Computed values

body-centered cubic tantalum
functional: LDA+SOC
density of states N(E) averaged over approximately E$_F$ ± 0.2 eV: 1.431 states/eV per atom
average electron speed at the Fermi level: 5.719 10⁵ m/s

Ag2In2Sn in Cm, +2% biaxial strain in the (100) plane
functional: DFT-LDA
density of states N(E) averaged over approximately E$_F$ ± 0.2 eV: 0.390 states/eV per atom